DFT results

Formula	Symmetry	Functional	Result
CaInGe	C2/m	DFT (r2SCAN)	resistivity times mean free path along worst axis 57.3 ×10⁻¹⁶ Ω m²
CaLaFeTaO<sub>6</sub>	Pc	r2SCAN+U	gap slope with pressure -27.0 meV/GPa; calculated gap slope with log volume 4.20 eV; calculated least direct gap slope with log volume 3.59 eV; log moment slope with log volume 0.01; hydrostatic bulk modulus 156 GPa
Ba<sub>2</sub>Sn<sub>8</sub>Bi	P-1	DFT (r2SCAN)	states at the Fermi level 0.41 per eV per atom
Eu<sub>2</sub>AsI	R-3m	r2SCAN+rVV10	plasma frequency 0.81 eV; rms Fermi velocity 1.67 ×10⁵ m/s; resistivity times mean free path 162 ×10⁻¹⁶ Ω m²; lowest plasma frequency 0.68 eV; highest plasma frequency 0.87 eV; resistivity times mean free path along best axis 142 ×10⁻¹⁶ Ω m²
ordered Ba<sub>0.5</sub>Sr<sub>0.5</sub>Ag	Amm2	DFT (r2SCAN)	mean Bader basin volume (Ba) 32.7 Å³; mean Bader basin volume (Sr) 24.9 Å³; mean Bader basin volume (Ag) 39.4 Å³
TaV<sub>2</sub>Te<sub>6</sub>	C2/m	r2SCAN+rVV10	resistivity times mean free path along worst axis 873 ×10⁻¹⁶ Ω m²; spin polarisation of current -63 %
BiAlO<sub>3</sub>	R-3c	hybrid DFT (HSE06)	calculated least direct gap 3.69 eV; calculated band gap with spin-orbit coupling 3.04 eV; calculated least direct gap with spin-orbit coupling 3.14 eV
C<sub>9</sub>H<sub>14</sub>N<sub>3</sub>O<sub>10</sub>S<sub>3</sub>Tb	P-1	r2SCAN+rVV10	electron mass (at 21° from [1−10]) 9.3 m_e; electron mass (at 19° from [110]) 11 m_e; electron mass (at 10° from the normal to the ab plane) 21 m_e
Ti<sub>2</sub>Fe<sub>5</sub>SiB<sub>2</sub>	P4/mbm	DFT (r2SCAN)	field gradient Vzz (B) -0.07 ×10²¹ V/m²; field gradient's asymmetry (B) 0.92; quadrupole coupling size (B) 0.066 MHz; highest NQR line (B) 0.037 MHz
Sr2Zn3Sn5	Ibam	DFT (r2SCAN)	resistivity times mean free path along worst axis 76.4 ×10⁻¹⁶ Ω m²
Sc<sub>2</sub>RhGe<sub>3</sub>	Cm	DFT (r2SCAN)	mean interband ε2 from 800 to 2500 nm 46
Ca<sub>2</sub>Pt<sub>3</sub>In	R-3m	DFT (r2SCAN)	width of hyperbolic range 0.00 eV; mean interband ε2 from 800 to 2500 nm 48
Hg3ZnCl8	R-3m	r2SCAN+rVV10	formation energy -0.95 eV per atom
CsBi<sub>4</sub>F<sub>13</sub>	I-4	DFT (r2SCAN)	volume 15.7 Å³ per atom
Fe<sub>5</sub>CoGe<sub>6</sub>	P2/m	DFT (r2SCAN)	calculated band gap 0.00 eV
LuNi<sub>4</sub>B	P6/mmm	DFT (r2SCAN)	plasma frequency 3.76 eV; rms Fermi velocity 4.14 ×10⁵ m/s; resistivity times mean free path 15.1 ×10⁻¹⁶ Ω m²; lowest plasma frequency 2.96 eV; highest plasma frequency 5.00 eV; resistivity times mean free path along best axis 8.97 ×10⁻¹⁶ Ω m²
CaPt<sub>4</sub>Au	F-43m	DFT (r2SCAN)	states at Fermi level with spin-orbit coupling 0.74 per eV per atom
Ba2CeCdSe5	Cmc21	r2SCAN+rVV10	mean Bader charge (Ba) 1.46 e; mean Bader charge (Ce) 1.84 e; mean Bader charge (Cd) 0.73 e; mean Bader charge (Se) -1.10 e
LaPdZn<sub>2</sub>Ga	Imm2	DFT (r2SCAN)	states at the Fermi level 0.54 per eV per atom
SbTeSe<sub>3</sub>	P2<sub>1</sub>/m	r2SCAN+rVV10	interband ε2 (0.5 eV) 1.4; interband ε2 (0.75 eV) 0.70; interband ε2 (1 eV) 0.89; interband ε2 (1.25 eV) 1.4; interband ε2 (1.5 eV) 2.9; interband ε2 (2 eV) 8.2
CaY<sub>3</sub>Ru	C2/m	DFT (r2SCAN)	magnetisation 0.062 T; spin polarisation at Fermi level 15 %
MgPtAl<sub>5</sub>	P4/mmm	DFT (r2SCAN)	reflectance (450 nm) 71 %; reflectance (550 nm) 75 %; reflectance (633 nm) 72 %; reflectance (650 nm) 72 %
YHgTc2O8	P-3m1	r2SCAN+rVV10	mean Bader charge (Y) 2.32 e; mean Bader charge (Hg) 0.15 e; mean Bader charge (Tc) 2.54 e; mean Bader charge (O) -0.94 e
ZnInF<sub>3</sub>	Cmcm	r2SCAN + spin-orbit coupling	valence spin splitting 0.00 meV; valence spin splitting coefficient α 0.00 eV Å; conduction spin splitting 0.00 meV; conduction spin splitting coefficient α 0.00 eV Å
FrSnSb	P6<sub>3</sub>mc	r2SCAN+rVV10 shifted to the HSE06 gap	refractive index at 589 nm (across c) 4.01; refractive index at 589 nm (along c) 3.11
BiAs<sub>3</sub>	R-3m	r2SCAN+rVV10	quadrupole coupling size (As) 57.9 MHz; highest NQR line (As) 32.9 MHz
Li2PaPuCl8	P-1	r2SCAN+U	nearest neighbours (Li–Cl) 2.34 Å; nearest neighbours (Pa–Cl) 2.65 Å; nearest neighbours (Pu–Cl) 2.79 Å
Sr8Pd2Au	C2/m	DFT (r2SCAN)	mean Bader charge (Sr) 0.94 e; mean Bader charge (Pd) -2.51 e; mean Bader charge (Au) -2.48 e
ZrNiIr	P63/mmc	DFT (r2SCAN)	formation energy -0.71 eV per atom
Y<sub>3</sub>Te<sub>4</sub>	C2/m	r2SCAN+rVV10	formation energy -1.68 eV per atom
Ti<sub>2</sub>Ir<sub>3</sub>Pt<sub>3</sub>	Pmmm	DFT (r2SCAN)	plasma frequency 4.84 eV; rms Fermi velocity 5.54 ×10⁵ m/s; resistivity times mean free path 12.2 ×10⁻¹⁶ Ω m²; lowest plasma frequency 4.23 eV; highest plasma frequency 5.33 eV; resistivity times mean free path along best axis 10.3 ×10⁻¹⁶ Ω m²
Ca(SH)Br	P6<sub>3</sub>mc	r2SCAN+rVV10	distance to the next valence band 0.00 eV